Computed values

At the ωB97X-D3(BJ) level, gaseous NbFCl4⁺ (doublet, cation of: tetrachlorofluoroniobium) shows a Hirshfeld charge on the Nb atom of 0.90 e, a Hirshfeld charge on the F atom of -0.16 e, a least positive Hirshfeld charge on one Cl atom of 0.04 e, a most positive Hirshfeld charge on one Cl atom of 0.10 e, a Hirshfeld spin population on the Nb atom of 0.00 and a Hirshfeld spin population on the F atom of 0.00.
At the transition-state theory on rev-vdW-DF2//r2SCAN+rVV10 level, bis(tert-butylimido)bis(dimethylamido)molybdenum adsorbed on a full inhibitor layer of butanethiol (bound by BuSH → C4H9S* + ½ H2; 5.6 per nm²), less one molecule per cell, on TiN (100), bare (in-plane cell area 1.78 nm², pressure of the gas 10 Pa) (remark: not checked against measurements; its electronic state is in doubt; the reference layer relaxed to a lower form; with estimated vibrations) shows a log10 of the equilibrium fractional coverage by the intact molecule, ignoring reactions (250 °C) of -10.7.
According to r2SCAN-D4/SMD//B3LYP-D4, the aqueous cleavage of the Y-O bond of YF2(H2O)-OY(OH)2(H2O) (a cluster model of Y2O3) by HF with H3O⁺ (3 further explicit waters, etchant at 1 mol/L, its parts already together, a path on which the metal first binds the new group) (remark: this method missed its lab check; includes the metal's uptake of water; the metal may hold too few waters; forms with a further bridge, which can be much lower, were left out) has a Gibbs energy of the reactant complex relative to the separated reactants (25 °C) of -160.7 kJ/mol, a Gibbs energy of the first transition state relative to the separated reactants (Y-F forms, 25 °C) of -148.7 kJ/mol, a Gibbs energy of the intermediate relative to the separated reactants (with the bond whole and a new group other than water on the metal, 25 °C) of -198.4 kJ/mol, a Gibbs energy of the second transition state relative to the separated reactants (Y-O breaks, 25 °C) of -164.0 kJ/mol and a Gibbs energy of the product complex relative to the separated reactants (25 °C) of -170.1 kJ/mol.
At the HSE06 level, interstitial H near the interface of SiO2 on the polar faces of GaN (N-face (000-1) GaN/amorphous SiO2 interface 2, 3.6 Å on the a-SiO2 side, bonded to 1 O in charge state +1, to 1 Ga in charge state -1) (remark: one site in one model; shallow levels aren't counted; includes a wider rearrangement of the stack) shows a stable charge with the Fermi level at the VBM of GaN of 1 e and a stable charge with the Fermi level at the CBM of GaN of -1 e.
According to r2SCAN, an In atom (neighbours O at 2.05, 2.07, 2.10, 2.10 and 2.34 Å; nearest metal Ga at 3.12 Å; 5.44 Å from the defect) at an O vacancy (charge +1; the missing O was bonded to 3 In and 1 Zn; nearest metals Zn at 1.9 Å, In at 2.0 Å, In at 2.4 Å, In at 2.7 Å and Zn at 3.5 Å) in amorphous mixed oxide of indium, gallium and zinc in the atomic proportions 2:1:1 (remark: not checked against measurements; a learned potential made the glass; this method's Ga and In couplings were 30 to 70% too small in two measured radicals; the isotropic part lacks core polarization; this form is never the stable one in HSE06) has an isotropic ¹¹⁵In hyperfine coupling of 48.2 MHz, a principal ¹¹⁵In hyperfine value (smallest in size) of 46.5 MHz, a principal ¹¹⁵In hyperfine value (middle in size) of 46.7 MHz and a principal ¹¹⁵In hyperfine value (largest in size) of 51.4 MHz.
According to rev-vdW-DF2 on r2SCAN+rVV10 geometries, one Bi atom on free-standing graphene with a six-atom hole (one ring) (remark: the same calculation in r2SCAN+rVV10 missed its lab check) has a binding energy (at its deepest site, against the free atom, positive if bound) of 6.19 eV and an energy relative to an adatom on the pristine sheet (at its deepest site) of -6.01 eV.
According to harmonic transition-state theory on optB88-vdW//rev-vdW-DF2, the dissociation of adsorbed BCl3 into adsorbed BCl2 and Cl on W(110) (remark: the same calculation in rev-vdW-DF2 missed its lab check on barriers) has a log10 of the forward rate constant in s⁻¹ (200 °C) of 12.0, a log10 of the forward rate constant in s⁻¹ (300 °C) of 12.2, a log10 of the forward rate constant in s⁻¹ (400 °C) of 12.4, a log10 of the backward rate constant in s⁻¹ (300 °C, per site at unit coverages) of 4.4 and a log10 of the reaction probability per collision from the gas (300 °C) of 0.0.
At the optB88-vdW//rev-vdW-DF2 level, BHOC(CH3)(CHC(CH3)(O))* → acac* + BH* on Co(0001) (acac: acetylacetonate) (remark: not checked against measurements) shows a reaction energy (each species adsorbed separately) of 0.50 eV.
According to LC-ωPBE-D3(BJ)/SMD//B3LYP-D4 with no outer waters, the aqueous conversion of [Zr(C5H7O2)(OH)(H2O)4]²⁺ (pentagonal bipyramidal, singlet, ligand bound by 2 carbonyl O) to [Zr(C5H7O2)(OH)(H2O)5]²⁺ (dodecahedral, singlet, ligand bound by 2 carbonyl O) (balanced by liquid water; ligand, in any protonation state: acetylacetonate) (remark: not checked against measurements) has a standard Gibbs energy change at 25 °C of 16.5 kJ/mol.
According to B3LYP-D4/C-PCM, the third transition state in the aqueous cleavage of the Si-N bond of Si(NH2)3-NHSi(OH)3 (a cluster model of silicon nitride) by HF with H3O⁺ (3 further explicit waters, etchant at 1 mol/L, its parts already together, associative path; at this point: H transfer) has a Si-N distance (bond to the leaving group) of 1.785 Å and a magnitude of the imaginary frequency of 718 cm-1.
At the PBEsol on HSE06 geometries level, the tungsten interstitial in corundum (aluminium oxide) (charge +1, spin 1/2, about Ci symmetry, nucleus: Al with 6 O at 1.79 to 2.22 Å and 1 W at 2.28 Å, 2.28 Å from the atom with the most spin, mean of 2 alike) (remark: the isotropic part lacks core polarization) shows an isotropic ²⁷Al hyperfine coupling a of -22.6 MHz and an axial ²⁷Al hyperfine coupling b (A∥ = a + 2b) of 0.72 MHz.
According to BEEF-vdW on rescaled rev-vdW-DF2 geometries, the Zn_Mo defect 3.0 Å below the Mo(100) surface (remark: the same calculation in rev-vdW-DF2 missed its lab check on pure metals) has a substitution energy (Zn taken from solid Zn, Mo returned to solid Mo) of 0.45 eV and a segregation energy (from the like site 4.6 Å deep, negative if this site is favored) of -0.43 eV.
According to HSE06 ΔSCF on r2SCAN+rVV10 geometries, a Zr atom (in C7H11NZr; bonded to N and 5 C, and to 2 O of the surface) of the adsorbed product of the step O-Zr(C5H5)(NMe2)2* + H → O-Zr(C5H5)(NMe2)* + HNMe2 (earlier: ZrCp(NMe2)3 binds at O-H and loses NMe2 as HNMe2) on α-cristobalite SiO2(101) with 4.9 single silanols per nm² (coverage 0.61 per nm²) (remark: not checked against measurements; the product may have lower forms; about the mean of a spin-split line; less sure for a transition metal in a compound) has a core-level Zr 3d5/2 binding-energy shift (relative to Zr bonded to 3 N and 5 C in gaseous ZrCp(NMe2)3) of 0.08 eV.
According to RPBE on rescaled r2SCAN geometries, a single F atom inserted into amorphous WN (not ZPE-corrected, mean across cells) (remark: not checked against measurements; a cell of the glass isn't fully settled; a learned potential made the glass) has a solution energy at the most stable site (per atom, from F2 gas) of -2.10 eV.
At the RPBE ΔSCF on r2SCAN+rVV10 geometries level, a C atom (bonded to 3 H and C; 2.4 Å above the adsorbate-free surface's top heavy atom) of intact adsorbed C2H6 on Ir(111)-(2×2)-O (θ = 1/4, fcc sites) (surface coverage 0.98 nm⁻²) (remark: not checked against measurements) shows a core-level C 1s binding-energy shift (relative to C bonded to 3 H and C in gaseous C2H6, after adding the adsorbate-free surface's work function) of -1.24 eV.
At the B2GP-PLYP-D3(BJ)//ωB97X-D3(BJ) level, gaseous TiCpBr2⁻ (triplet, anion of: dibromo(cyclopentadienyl)titanium) (remark: the singlet is spin-contaminated, so the true gap is probably about twice this) shows an electronic energy of the singlet relative to the triplet of 0.32 eV.
According to r2SCAN, a suspended (110)-oriented film, 1.48 nm in thickness, of IrAl [Pm-3m, #221] (7 monolayers, 300 K, transport along [1-10]) (remark: not checked against measurements) has a ballistic conductance per width of 6.58 G₀/nm, a ballistic conductance per cross-sectional area of 0.344 ×10¹⁵ S/m², a ratio to the bulk's ballistic conductance per area of 1.12 and a ratio to the bulk's conductivity (at the same constant relaxation time) of 1.08.
According to PBE0-D3(BJ), the gas-phase reaction Y(NEt2)3 → Y(NHEt)(NEt2)2 + C2H4 (remark: not checked against measurements) has a reaction enthalpy at 298 K of 100.7 kJ/mol and a reaction entropy at 298 K and 1 bar of 199 J/(mol K).
At the harmonic transition-state theory on r2SCAN+rVV10//rev-vdW-DF2 level, the loss of one I atom from adsorbed ScI3 to the Al/Sc-terminated Al3Sc(111) surface, leaving ScI2* and I* (remark: the same calculation in rev-vdW-DF2 missed its lab check on barriers) shows a log10 of the forward rate constant in s⁻¹ (200 °C) of 4.4, a log10 of the forward rate constant in s⁻¹ (300 °C) of 5.8, a log10 of the forward rate constant in s⁻¹ (400 °C) of 6.8, a log10 of the backward rate constant in s⁻¹ (300 °C, per site at unit coverages) of 11.2 and a log10 of the reaction probability per collision from the gas (300 °C) of 0.0.
At the ωB97X-D3(BJ) level, the reactant complex of the gas-phase abstraction Ir(MeCp)(chd) + CH3 → Ir(cyclo[CH2CHCHCHCHCH])(MeCp) + CH4 (doublet; chd: 1,3-cyclohexadiene) shows an entropy at 298 K and 1 bar relative to the separated reactants of -98.9 J/(mol K), a total Hirshfeld charge on the first reactant's atoms of 0.00 e and a net spin population on the first reactant's atoms of 0.02.
According to r2SCAN, the vacancy–nitrogen complex (V_Mg–N_O) in magnesia (most favourable atomic arrangement for each defect charge) (remark: not checked against measurements) has a relaxation volume (charge +1, Fermi level at the valence band top) of 7.3 Å³ and a relaxation volume (charge +1, Fermi level at the conduction band bottom) of 17.1 Å³.
According to r2SCAN-D4//ωB97X-D3(BJ), the gas-phase dissociation Hf(EtCp)(NMe2)2 → Hf(NMe2)2 + EtCp (remark: not checked against measurements) has a bond dissociation energy at 0 K of 4.35 eV.
According to rev-vdW-DF2//r2SCAN+rVV10, HCHO adsorbed on silicon (100)-(2×1) with one OH and one H on every dimer, the OH groups lined up on the same side of the row (coverage 0.85 per nm², reacted: its O on 1 Si, its C on 1 Si, inserted into a surface bond, and in the surface 1 Si-Si bond opened) (remark: not checked against measurements; other products may be lower) has a reactive adsorption energy from the gas (negative if exothermic) of -1.85 eV.
According to HSE06, BaPd2Bi2 [P21/m, #11] (at the r2SCAN equilibrium geometry, lattice constants ordered b < a < c) (remark: without dispersion, so weakly bound layers or chains may lie too far apart) has a product ρλ of resistivity and mean free path (constant mean free path, from the conductivity's mean over directions) of 19.1 ×10⁻¹⁶ Ω m².
According to r2SCAN+rVV10, N,N-dimethylaniline adsorbed on bare Ru(0001) surface (supercell area of 1.01 nm²) has a shortest distance from the molecule's C to the surface's Ru of 2.15 Å, a shortest distance from the molecule's N to the surface's Ru of 2.27 Å, an elongation of the molecule's most stretched C-C bond on adsorption of 4 % and a net Bader charge of the adsorbed molecule of -0.35 e.
At the PBEsol (partly with r2SCAN force constants) + T-matrix and Boltzmann transport level, interstitial Au in 3C-SiC [F-43m] (charge +1, no free-carrier scattering, 1e20 defects/cm³) (remark: the same calculation in r2SCAN missed its lab check on dopants that give free carriers; the defect's scattering is probably a little low; from a small supercell, whose images affect the defect strongly) shows a lattice thermal conductivity at 300 K (free paths limited by boundaries to 20 nm) of 25.4 W/(m K), a lattice thermal conductivity at 300 K (free paths limited by boundaries to 100 nm) of 49.9 W/(m K) and a lattice thermal conductivity at 300 K (free paths limited by boundaries to 1000 nm) of 74.1 W/(m K).
According to ωB97M-V//ωB97X-D3(BJ), F atom elimination from CHF2Br upon gas-phase electron capture to leave the CHFBr⁻ anion (remark: not checked against measurements) has a thermochemical threshold energy at 0 K of 3.67 eV.
According to r2SCAN, the 30° Shockley partial dislocation in boron nitride [F-43m, #216] (Burgers vector b = 1/6⟨112⟩, ξ = ⟨110⟩, glide on (111), lowest-energy core configuration among those tried, dipole supercell, d_core–core = 12 Å) (remark: the same calculation in HSE06 missed its lab check; the cell has little or no gap, so it may not be converged; bands overlap or are partly filled) has a highest filled level above the bulk valence band (over both cores, with a bulk gap of 5.0 eV) of 2.00 eV and a lowest empty level above the bulk valence band (over both cores, with a bulk gap of 5.0 eV) of 1.98 eV.
At the HSE06 on r2SCAN geometries level, an In atom (bonded to 5 O; 3.59 Å from the defect) at an O vacancy (charge +2; the missing O was bonded to 2 In and 1 Ga; nearest metals In at 2.0 Å, In at 2.2 Å, Ga at 2.3 Å, In at 3.6 Å and Zn at 3.8 Å) in amorphous mixed oxide of indium, gallium and zinc in the atomic proportions 10:1:1 (remark: such values missed their lab check, which had only other elements; a learned potential made the glass; includes a lasting rearrangement of the glass) shows a quadrupole coupling C_Q of ¹¹⁵In of -126 MHz.
At the RPBE ΔSCF on r2SCAN+rVV10 geometries level, a surface Ni atom (bonded to H, 6 Al and 4 Ni; 0.1 Å below the adsorbate-free surface's top heavy atom) beside reacted GeH4 (split into GeH3 (on Ni) and H (on Ni)) on clean NiAl(110) slab (surface coverage 1.08 nm⁻²) (remark: its lab check passed, but had no case like this; other products may be lower) shows a core-level Ni 2p3/2 binding energy (from the Fermi level, calibrated to one measured line) of 852.72 eV and a core-level Ni 2p3/2 binding-energy shift (relative to the substrate's own line) of -0.15 eV.
According to LAK + Boltzmann transport with a constant mean free path, NbOsTe4 [Pmn21, #31] (r2SCAN-optimized geometry with lattice parameters a < b < c) (remark: the same calculation in r2SCAN missed its lab check; without dispersion, so weakly bound layers or chains may lie too far apart; so anisotropic that a polycrystal's value can lie far from the mean) has an ordinary weak-field Hall coefficient at 295 K (negative if electron-like) (field along a) of 36.1 ×10⁻¹⁰ m³/C, an ordinary weak-field Hall coefficient at 295 K (negative if electron-like) (field along b) of 14.2 ×10⁻¹⁰ m³/C, an ordinary weak-field Hall coefficient at 295 K (negative if electron-like) (field along c) of 16.2 ×10⁻¹⁰ m³/C and an ordinary weak-field Hall coefficient at 295 K (negative if electron-like) (averaged over directions) of 22.2 ×10⁻¹⁰ m³/C.
According to ωB97M-V/SMD//B3LYP-D4, the aqueous reaction H2O2 + Ge(GeH3)3(SiH2OH) → H2O + Ge(GeH3)3(OSiH2OH) (undissociated molecules at 1 mol/L in pure water, no explicit solvent) (remark: checked against only a few measurements) has a Gibbs energy of reaction at 25 °C of -440.3 kJ/mol and an electronic energy of reaction of -455.7 kJ/mol.